First-principles data

## tetragonal ordered Mg$_{0.5}$Zn$_{0.5}$Te (P-4m2), ε = +2.4% along [001], all other strain components zero
r2SCAN results
calculated E$_{g}$: 2.01 eV

## tetragonal MgGdPtGe$_{2}$ (I-4m2)
PBEsol results
lattice constant a: 4.085 angstrom
lattice parameter c: 11.09 angstrom
density: 9.367 g cm⁻³
nearest-neighbor distance averaged over all atoms: 2.620 angstrom

## tetragonal CuInI$_{4}$ (I-4)
PBEsol results
elastic constant C$_{13}$: 8.28 GPa
elastic constant C$_{33}$: 19.35 GPa
elastic constant C$_{44}$: 9.84 GPa
ν$_{VRH}$: 0.211
longitudinal sound velocity v$_{l}$ (polycrystalline): 1.835 km/s
shear sound speed (polycrystalline): 1.110 km/s

## monoclinic strontium triarsenide (C2/m)
MS0 results
density of states within about 0.2 eV of the Fermi energy: 0.044 states/eV per atom